| Compound | Symmetry | Method | ρ [g/cm3] |
|---|---|---|---|
| Ba₂CuMoO₆ | #139 | r2SCAN+U | 6.57 |
| O3-CoO₂ | - | r2SCAN+U | 4.81 |